DFT results

Calculations on the band of the symmetric Mo-Cl stretch of Cl bonded to Mo (one mode per cell) at the reacting site before the step O-MoCl4* + BEt3 → O-MoEtCl3* + BEt2Cl (earlier: MoCl5 binds at O-H and loses Cl as HCl) on α-cristobalite SiO2(101) with 4.9 single silanols per nm² (1.6 nm² cell) with PBEsol (remark: such values missed their lab check in r2SCAN+rVV10; less sure, as it couples to atoms that were held) yield a harmonic frequency of 403 1/cm.